{"formula": "NbScAs", "sg": "P4/nmm", "case": "Sn-on-Nb substitution, 1 in 8", "xc": "r²SCAN+SOC", "DOS within ~0.4 eV of E_F [states/eV per atom]": 0.589}
{"formula": "FrZnAs", "sg": "P-6m2", "xc": "HSE", "calculated widest gap in the density of states around E_F [eV]": 0.639, "calculated occupied-unoccupied gap [eV]": 0.639}
{"formula": "Hf3ZrPd2", "sg": "P4mm", "case": "(110) surface, 9.3 Å film", "xc": "SCAN+rVV10", "remark": "doubtful: it includes the strain energy of another functional's geometry", "surface energy σ [J/m²]": 2.06}
{"formula": "Ga₃CoY₄", "sg": "Pmm2", "case": "neutral antisite Co on the Ga sublattice (site 2 of 3), 32-atom cell", "xc": "r²SCAN", "DOS within ~0.4 eV of E_F [states/eV per atom]": 0.929}
{"formula": "RhNaS₂", "sg": "P-3m1", "xc": "HSE12s", "calculated band gap [eV]": 2.39}
{"formula": "Al₃PtHf₃Ge₂", "sg": "P-62m", "xc": "GGA-PBEsol", "c33 [GPa]": 218.7, "c44 [GPa]": 69.74, "Poisson's ratio (Voigt–Reuss–Hill average)": 0.368, "longitudinal acoustic velocity (polycrystalline average) [km s⁻¹]": 4.311, "S-wave velocity of the polycrystalline material [km s⁻¹]": 1.969, "Debye temperature from elastic constants [K]": 257.2}
{"formula": "Ag₂PdSc₃", "sg": "P4/mmm", "xc": "GGA-PBEsol", "wavenumber of the lowest-lying optical phonon at the Brillouin zone centre (negative if imaginary) [cm-1]": 75.57}
{"formula": "PtIrTiMg", "sg": "I-4m2", "case": "(100) face, 8.3 Å film", "xc": "rMS-RPBEl", "DOS within ~0.2 eV of E_F [states/eV per atom]": 0.699}
{"formula": "NbNi8", "sg": "I4/mmm", "case": "(100) surface, 15.0 Å film", "xc": "r²SCAN", "remark": "doubtful", "surface energy σ [J/m²]": 2.51}
{"formula": "SnWF₅", "sg": "C2/c", "case": "(100) face, 8.4 Å film", "xc": "r²SCAN", "remark": "doubtful: the cells may differ in a second way, such as a distortion that only some of them made, so their differences needn't come from the stated change", "minimum interatomic distance [Å]": 1.887}
{"formula": "VRuTe3", "sg": "R-3", "xc": "BEEF-vdW", "average volume per atom [A^3/atom]": 24.1}
{"formula": "AgScSe₂", "sg": "P2₁2₁2₁", "case": "(100) face, 7.9 Å film", "xc": "HSE", "avg. NN distance r_NN [Å]": 2.629, "vertical distance between the film's topmost and bottommost nuclei [Å]": 6.472, "minimum interatomic distance [Å]": 2.545}
{"formula": "Al₄CuCo₂Ru", "sg": "I4/mmm", "xc": "HSE", "calculated band gap [eV]": 0.00}
{"formula": "CuP₄", "sg": "P2₁/c", "xc": "HISS", "calculated band gap [eV]": 0.00}
{"formula": "Ag6Al5", "sg": "Cm", "case": "neutral Al vacancy (next to 4 Ag and 8 Al), 33-atom cell", "xc": "HSE", "DOS within ~0.4 eV of E_F [states/eV per atom]": 0.263}
{"formula": "Sc₂C", "sg": "P-3m1", "case": "Re-on-Sc substitution, 1 in 18", "xc": "r²SCAN+rVV10", "DOS within ~0.4 eV of E_F [states/eV per atom]": 0.768}